1. rhombohedral ordered Sc0.5In0.5N (R-3m): PBEsol static permittivity 43
2. orthorhombic SnPb2S3 (Immm), +1.5% biaxial strain in the (001) plane: HSE06 theoretical band gap 0.2 eV